Calculations on AgGaOS (Pc, No. 7) (ordered, space group P1, 50% unlike pairs) with GW (G0W0 from r2SCAN) (remark: doubtful) yield an extinction coefficient at 589 nm of 0.027.